| crystal | functional | valence band offset ΔE_v (positive if lower in the substrate) [eV] | conduction band offset ΔE_c (positive if lower in the substrate) [eV] |
|---|---|---|---|
| cubic KCl(100) deposited on cubic RbF(100) | r²SCAN+rVV10 with HSE06 band edges | 0.669 | -0.479 |